r²SCAN run on Sb₃Te₂ (R3̄m, No. 166), (0001)-oriented surface finished: surface energy per unit area = 0.13 J m-2